First-principles data

crystal  space group  system  functional  remark  result
Cu2RhZn5  C2/m  -  mTASK  -  average DOS within approximately ±0.4 eV of the Fermi level 0.249 states/eV per atom
Cr5MgSe8  I-4m2  Cl_Se center (next to 4 Cr), 1 out of 16  DFT (r2SCAN)  -  average DOS within approximately ±0.4 eV of the Fermi level 0.253 states/eV per atom; spin polarization near EF 99.98 %; total spin moment ms of the cell 33 μ_B; maximum atom-resolved spin moment 3.947 μ_B
AlMgScY  F-43m  Y_Al (q = 0) center, calculated in a cell of 32 atoms  hybrid DFT (HSE06)  -  average DOS within approximately ±0.4 eV of the Fermi level 0.560 states/eV per atom
MAX-phase CGaTa2  -  -  vdW-DF  -  average DOS within approximately ±0.4 eV of the Fermi level 0.363 states/eV per atom
CN3Nb3Zr  P3m1  P_N center (site 1 of 3), 1 out of 12  DFT (r2SCAN)  -  average DOS within approximately ±0.4 eV of the Fermi level 0.378 states/eV per atom
Au5Sn  R32  -  WC  -  average DOS within approximately ±0.4 eV of the Fermi level 0.285 states/eV per atom
Hf4InN3  P63/mmc  H_i (q = 0) center, calculated in a cell of 48 atoms  r²SCAN+SOC  doubtful  average DOS within approximately ±0.4 eV of the Fermi level 0.245 states/eV per atom
Pt4S3Se7Ti  P3m1  P_S center (site 1 of 3), 1 out of 9  BEEF-vdW  -  average DOS within approximately ±0.4 eV of the Fermi level 0.245 states/eV per atom